Calculated properties

crystal & symmetry & system & method & result \\
\hline
Fe1 Ga8 Gd2 & No. 123 & - & PBE+U & volume 18.6 Å³/atom \\
Li2 Nb1 O6 V1 & No. 83 & keeping the Li2TaNbO6 lattice & r2SCAN & mean distance to the nearest neighbour 2.024 Å; mean distance from the V site to its 6 nearest neighbours 1.914 Å \\
Mg2CdZnO4 & P4/mmm & +1% biaxial strain in the (110) plane & PBEsol & energy relative to the unstrained cell 1.809 meV/atom; mean in-plane stress, positive in tension 2.915 GPa \\
Mo2 S8 V1 W1 & No. 44 & strained +1.5% in shear between [001] and [010] & PBE & density of states within about 0.4 eV of the Fermi level 0.230 states/eV per atom \\